Computed values

Task: estimate the r2SCAN result for diffusion of the Ru vacancy along the Σ5 (210)[001] symmetric tilt grain boundary in CsCl-type RuAl (remark: not checked against measurements).
Answer: segregation energy referenced to the identical defect in bulk RuAl (negative values favor segregation) -0.48 eV